1. C_Si near the SiO2/4H-SiC polar-face interfaces (model 3), in 4H-SiC, 1.6 Å from C-face SiO2/4H-SiC(000-1) interface 2, site coordinated by 4 C: TASK (remark: one site in one model; one charge is only metastable; the same calculation in HSE06 missed its lab check) defect level (+2/+1) above EV of 4H-SiC -0.08 eV, defect level (+2/0) above EV of 4H-SiC -0.07 eV, defect level (+1/0) above EV of 4H-SiC -0.07 eV, defect level (0/-1) above EV of 4H-SiC 3.03 eV